Computed values

Crystal	Space group	Case	Method	Remark	Result
NbMoSiGe3	Amm2	-	r2SCAN-L	-	density of states N(E) averaged over approximately EF ± 0.4 eV 0.327 states/eV per atom
Ga2 In1 Rh1 Sc4	R3̄m, No. 166	(112̄0) slab, 7.1 Å thin film	optPBE-vdW	doubtful: it includes the strain energy of another functional's geometry	surface energy per unit area 1.13 J m-2
Ce1 Ni1 Si4	Cmcm, No. 63	-	HSE06	-	formation energy -0.46 eV atom⁻¹
LiReO3	R3c	(11-20) surface, 10.1 Å film	PBEsol	-	density of states N(E) averaged over approximately EF ± 0.2 eV 0.431 states/eV per atom
Ca4 S5 Sr1	C2/m, No. 12	(010) slab, 8.1 Å thin film	PBEsol	-	VBM depth below vacuum 4.44 eV
YRh3Cu2	P6/mmm	neutral O interstitial, 36-atom cell	HSE06	-	density of states N(E) averaged over approximately EF ± 0.4 eV 0.650 states/eV per atom
Cd7 Te8 Zn1	P3m1, No. 156	neutral vacancy on the tellurium sublattice (site 1 of 8), cell size N_atoms = 48	HSE06	-	calculated largest energy gap near the Fermi level 1.461 eV; calculated energy of the lowest unoccupied state relative to the highest occupied state 1.461 eV
Hf3Ge2	P4/mbm	Au substituting for Ge, 1 in 12	HSE06	-	density of states N(E) averaged over approximately EF ± 0.4 eV 0.515 states/eV per atom